Simulation summary

an extra Co atom in amorphous SrTiO3, charge +3, mean over cells' lowest sites by r2SCAN (remark: this method missed its lab check; a learned potential made the glass) → d_min(Co–X), X = any neighbouring atom 1.80 Å
single interstitial Co atom in a-GeSe, charge state q = +1, lowest-energy site per supercell, averaged over supercells by r2SCAN (remark: this method missed its lab check; a learned potential made the glass; charge or spin leaves the guest in some cells) → d_min(Co–X), X = any neighbouring atom 2.29 Å
AlN (P6_3mc, No. 186), Co replacing Al at a screw-type threading dislocation with a c-type Burgers vector, b = [0001], line direction [0001], lowest-energy core found, one defect every 10.0 Å along the line by r2SCAN → dNN(Co) at the dislocation core, q = -1 1.90 Å, Loewdin partial charge of the cobalt atom at the dislocation core, for overall defect charge -1 0.96 e, Hirshfeld magnetic moment of Co at the dislocation core in charge state -1 0.95 μ_B, distance r from the core center, most stable site, charge state -1 1.5 Å, excess Voronoi volume of its most stable site in the clean dislocation core, for charge state -1 3.8 %